Σ39 (111) twist grain boundary in fcc Rh; r²SCAN + Landauer transport (remark: this method missed its lab check); specific resistance: 0.293 fΩ m²; mean electron reflection probability: 39.3 %; Landauer conductance per area: 1.340 ×10¹⁵ S/m²
glassy LaAlO3, reaction La-O + NH3 → La-NH2 + H-O of one molecule with one La-O bond, one scissile bond of 2.79 Å picked for a low-energy TS, attacked La centre bearing 6 O, departing O bearing 4 La at 87°, 127° and 130° to the scissile bond; r²SCAN+rVV10 (remark: this method missed its lab check on reaction energies; a learned potential made the glass; other bonds change too; the search is unsure in glasses with a metal; the attacked bond doesn't fully break); free energy of reaction (each gas at 1 bar, 25 °C): 0.06 eV; free energy of reaction (each gas at 1 bar, 400 °C): 0.73 eV; free energy of reaction (each gas at 1 bar, 900 °C): 1.58 eV
gas-phase oxidative addition of SiH2Cl2 to RhCl(CO)2 to form Rh(SiH2Cl)Cl2(CO)2; PW6B95-D3(BJ)//ωB97X-D3(BJ) (remark: the same calculation in ωB97M-V missed its lab check on transition metals' reaction enthalpies); reaction enthalpy at 298 K: -39.0 kJ/mol
Yb-doped wurtzite AlN with Yb on 25% of cation sites, zero external stress, random alloy modelled by one Al36Yb12N48 SQS; r2SCAN meta-GGA (remark: the same calculation in r2SCAN+rVV10 missed its lab check); optical permittivity perpendicular to c: 4.81; optical permittivity along c: 4.96
gas-phase ion-pair formation e⁻ + AlMe(SiMe3) → Al(SiMe3)⁺ + CH3⁻ + e⁻; PBE0-D3(BJ)//ωB97X-D3(BJ) (remark: not checked against measurements); thermochemical threshold energy at 0 K: 8.78 eV
amorphous InGaZnO4, In atom (with a share of the trapped electrons; neighbours O at 2.10, 2.23, 2.25, 2.36 and 2.44 Å; nearest metal In at 2.79 Å; 5.1 Å from the defect) at interstitial H (charge -1; as a hydroxyl; nearest metals Zn at 2.4 Å, Ga at 2.5 Å, Ga at 2.5 Å, In at 2.7 Å and Zn at 3.2 Å); LAK on r²SCAN geometries (remark: such values missed their lab check, which had only other elements; a learned potential made the glass; metals trap two of the electrons, and in HSE06 such forms are almost never as stable as charge +1; includes a lasting rearrangement of the glass); quadrupole coupling C_Q of ¹¹⁵In: -299 MHz; field-gradient asymmetry η: 0.76
SiMe3(NMe2) adsorbed on bare TiN(111), ending in Ti, coverage 1.08 per nm², reacted: split into SiC4H10N (on Ti), 2 × H (on Ti) and CH3 (on Ti), 1 Si-C and 2 C-H bonds opened; r²SCAN+rVV10 (remark: this method missed its lab check; the slab's magnetism is unchecked; the slab's magnetism is probably much exaggerated; other products may be lower); reactive adsorption energy from the gas (negative if exothermic): -4.98 eV
otherwise H-passivated Si(001)-2×1 surface, reaction GeCl4(g) → GeCl3* + Cl* (dissociative adsorption) at neighbouring atoms of two dimers in one row (bare Ge and bare Ge), slab model with a 2.36 nm² lateral cell; HSE06-D3(BJ)//r²SCAN+rVV10 (remark: r2SCAN+rVV10 missed its lab check on barriers; a lower path may exist); activation barrier (from the adsorbed state): 0.23 eV; transition-state energy (relative to the separated reactants): -0.29 eV; reverse barrier: 2.66 eV; overall barrier (largest rise from any state to a later one): 0.23 eV
Ru (P6_3/mmc), freestanding 0.62-nm-diameter nanowire oriented along the [2-1-10] direction, 6-atom repeat unit; r2SCAN meta-GGA; share of the bulk's bonds lost in the ideal cut (bonds of up to 3.17 Å): 39 %; share of undercoordinated atoms in the ideal cut: 100 %
a-InGaZnO (In:Ga:Zn = 10:1:1), In atom (bonded to 7 O; to 6 O without the defect; 3.34 Å from the defect) at interstitial H (charge -1; as a hydroxyl; nearest metals In at 2.6 Å, In at 2.7 Å, In at 2.7 Å, In at 2.8 Å and In at 2.9 Å); r2SCAN meta-GGA (remark: not checked against measurements; a learned potential made the glass; it may ionize in a larger cell; metals trap two of the electrons, and in HSE06 such forms are almost never as stable as charge +1; without the cell's charged background, about 0.2 eV higher per unit of positive charge; with the core hole its sign may differ); initial-state In 1s binding-energy shift (relative to its element's mean in the defect-free film): -0.07 eV; initial-state In 1s binding-energy shift (relative to the same atom without the defect): 0.07 eV
an isolated pair of neutral Pd and Ir atoms, lowest electronic state found, relative to the separate atoms; scalar-relativistic PBE0 (remark: not checked against measurements); interaction energy (0.9 Å apart): 418.0 eV; interaction energy (1 Å apart): 252.7 eV
Ir(111), with a quarter layer of O in fcc hollows (2×2), reacted CF2 (split into CF (on Ir and O) and F (on Ir)), coverage 0.98 per nm²; r²SCAN on r²SCAN+rVV10 geometries (remark: other products may be lower); work function with the adsorbate: 6.16 eV
gas-phase reaction B(vinyl)3 → B(vinyl)2 + vinyl; a collision-limit estimate on CCSD(T)//PBE0-D3(BJ) (remark: not checked against measurements); log10 of an upper bound on the high-pressure rate constant in s⁻¹ (200 °C): -30.5; log10 of an upper bound on the high-pressure rate constant in s⁻¹ (300 °C): -21.6; log10 of an upper bound on the high-pressure rate constant in s⁻¹ (400 °C): -15.3
the gas-phase ligand exchange WF6 + Al(CH3)2Cl → WClF5 + Al(CH3)2F; ωB97X-D3(BJ); transition-state entropy at 298 K and 1 bar (relative to the separated reactants, singlet path, step 1 of 2): -163.8 J/(mol K); zero-point contribution to the transition-state enthalpy (relative to the separated reactants, singlet path, step 1 of 2): 4.2 kJ/mol
a-InGaZnO (In:Ga:Zn = 4:1:1), Ga atom (bonded to 4 O; 3.00 Å from the defect) at interstitial H (charge -1; as H on metal; nearest metals In at 1.8 Å, In at 2.0 Å, In at 2.9 Å, In at 3.0 Å and Ga at 3.0 Å); HSE06 on r²SCAN geometries (remark: such values missed their lab check; a learned potential made the glass; usually not the lowest form at this charge); quadrupole coupling C_Q of ⁷¹Ga: 17.3 MHz
monoclinic ZrO2 (P2_1/c), missing oxygen atom (v_{O}), charge +1, spin 1/2, on the O site with 3 Zr at a mean 2.09 Å, about C1 symmetry, nucleus: Zr with 6 O at 2.04 to 2.26 Å, with the most spin; PBEsol on HSE06 geometries (remark: not checked against measurements); quadrupole coupling eQVzz/h of ⁹¹Zr: -53.4 MHz